When La4PTe2Se (P2/m) is calculated with r²SCAN, the E_f is -2.00 eV atom⁻¹.

We ran MACE-MPA-0 (machine-learned potential) on MoCr2Ge (Ama2) ((010)-plane biaxial strain: -3%) and found that its atomic volume is 12.9 A^3/atom.

We ran rSCAN on Y4N3 (R-3m) and found that its DOS near EF (about ±0.2 eV) is 0.233 states/eV per atom.

We ran HSE on Mg2AlSi2 (Immm) (under uniaxial strain of +1.6% in the [010] direction, other dimensions fixed) and found that its calculated VBM–CBM gap is 0.00 eV.

When Co2Ga2Ge (P-3m1) is calculated with r²SCAN, the a-axis length is 3.952 Å, the length of lattice vector c is 4.908 Å, the ρ_calc is 8.253 g/cm³, the mean nearest-neighbour (NN) spacing is 2.402 Å, the smallest first-neighbour distance of germanium is 2.379 Å and the maximum first-shell Ge–neighbour separation r_max is 2.379 Å.

We ran GGA-PBEsol on LuMn2Sn2 (I4/mmm) ((100)-plane biaxial strain: -4.5%) (remark: not the ground state) and found that its DOS near EF (about ±0.2 eV) is 1.051 states/eV per atom, its highest spin moment of any atom is 2.909 μB, its E(ε) − E(0) is 21.42 meV atom⁻¹ and its avg. in-plane stress (+ = tension) is -3.798 GPa.

We ran GGA-PBEsol on Sr3SnTe4 (Pmm2) (+1% [001] uniaxial strain) and found that its E(ε) − E(0) is 0.387 meV atom⁻¹ and its uniaxial stress σ (positive in tension) is 0.407 GPa.

When Co2FeNi6 (C2/m) is calculated with MACE-MPA-0 (machine-learned potential), the E_f is -0.02 eV atom⁻¹.

When In2AlP3 (C2/m) (+2.25% biaxial strain in the (001) plane, other dimensions held) is calculated with WC, the calculated VBM–CBM gap is 0.00 eV.

We ran GGA-PBEsol on Mg3Y3PtCuAl (P-6) and found that its reflectivity at 589 nm is 61.73 %, its optical constant n at 589 nm is 2.241, its k (589 nm) is 3.594, its optical constant n at 193 nm is 0.907 and its k (193 nm) is 1.948.

When C10H8N2 (P21/c) (P = 3 GPa) is calculated with r2SCANh, the calculated Eg^dir is 3.816 eV.

When YScCu2Te4 (P2/m) is calculated with evGW@r2SCAN, the calculated Eg^dir is 1.601 eV and the median of the energy distribution of optical transitions is 4.385 eV.

When CSi3 (P3m1) is calculated with HSE, the DOS near EF (about ±0.4 eV) is 0.105 states/eV per atom.

We ran HSE on BeZn5S4Te2 (R3) and found that its E_f is -0.75 eV atom⁻¹.

We ran MACE-MPA-0 (machine-learned potential) on Zr6C (P-31m) and found that its shear modulus (VRH average) is 32.32 GPa, its Young's modulus (Voigt–Reuss–Hill average) is 87.14 GPa, its C11 is 136.9 GPa, its C12 is 73.78 GPa, its C13 is 68.11 GPa and its C33 is 168.1 GPa.

We ran LDA (VWN)+SOC on Sc2AsBi (P4/mmm) and found that its DOS near EF (about ±0.2 eV) is 0.164 states/eV per atom and its avg. Fermi velocity vF is 4.935 10⁵ m/s.